| formula | symmetry | case | theory | result |
|---|---|---|---|---|
| GaAl2PAs2 | P3m1 | (11-20) surface, 5.9 Å film | GGA-PBE | ionization energy 5.35 eV |
| β-TaNO(001) surface | P21/c | film thickness 7.6 Å | SevenNet-l3i5 (machine-learned potential) | surface energy γ 1.36 J/m^2 |